DFT results

the reaction Ru(CH2CHCHCH2)(CO)3* → Ru(CH2CHCHCH2)(CO)2* + CO* on Ru(0001) precovered with 7.5 NH per nm², 1.59 nm² cell | optB88-vdW//rev-vdW-DF2 (remark: the same calculation in rev-vdW-DF2 missed its lab check on clean surfaces' barriers; a ligand is bound by another atom than usual; the layer has a lower arrangement that the search missed) | activation energy from the adsorbed reactant 0.12 eV
reaction Cu(CF3C(O)CC(CF3)O)(cod)* → Cu(cod)* + CF3C(O)CC(CF3)O* on Al/Cu-terminated θ-CuAl2(101), cod: 1,5-cyclooctadiene | rev-vdW-DF2 (remark: this method missed its lab check; the saddle has no imaginary mode on a rigid slab) | activation energy from the adsorbed reactant 0.21 eV
HCOOH* dissociation to HCOO* and H* on the Rh(211) surface at a Cp precoverage of 1.7 nm⁻², 1.78 nm² cell | r2SCAN+rVV10//rev-vdW-DF2 (remark: the same calculation in rev-vdW-DF2 missed its lab check on clean surfaces' barriers; the search may have missed a lower arrangement of the layer; the slab's lower magnetic state isn't used) | activation energy from the adsorbed reactant 0.28 eV | activation barrier for the back reaction starting from separately adsorbed products 1.36 eV
reaction Ru(acac)3* → Ru(acac)2* + acac* on Al-terminated RuAl(100) precovered with 11.2 H per nm², 1.61 nm² cell, acac: acetylacetonate | RPBE//rev-vdW-DF2 | activation energy from the adsorbed reactant 0.28 eV